Computed values

hybrid DFT (HSE06) gives monoclinic K2PbSnGeSe4 [Cm] an energy of mixing ΔE_mix (reference states: K2PbSn2Se4 and K2PbGe2Se4, both in space group C2/m) of -2.935 meV atom⁻¹.